First-principles data

When Co4Pt3Pd2Ni (P4/mmm) is calculated with HSE, the calculated band gap is 0.00 eV.
We ran HSE on the (10-10) surface plane of Ti3Nb3GeSi2 (#189) (5.9 Å film) and found that its calculated band gap is 0.00 eV.
When TaWSi (#189) is calculated with AM05, the calculated band gap is 0.00 eV.
When the (110) surface plane of TiNbWAl (#216) (11.2 Å film) is calculated with HSE, the calculated band gap is 0.00 eV.
We ran HSE on the (001) surface plane of α-Mg2C3 (3.7 Å film) and found that its calculated band gap is 2.25 eV.
We ran HSE on the (001) surface of SrLaAu3 (Cmcm) (6.9 Å film) and found that its calculated band gap is 0.00 eV.
When the (10-11) surface of Fe7Pt6 (R-3m) (12.2 Å film) is calculated with r²SCAN, the calculated band gap is 0.00 eV.
When the (100) surface plane of Ag2Zn3Ga2 (#12) (8.6 Å film) is calculated with GGA-PBEsol, the calculated band gap is 0.00 eV.